Within r2SCAN+rVV10, magnesium metagermanate (MgGeO3) (P21/m) (calculated at 300 K) is found to have a frequency below which heat is carried (50%) of 107 cm-1 and a frequency below which heat is carried (90%) of 245 cm-1.